formula  space group  system  method  highest stable charge [e]  lowest stable charge [e]
polar orthorhombic HfO2  #29  substitutional rhenium impurity at the hafnium site  DD-RSH-CAM  3  -3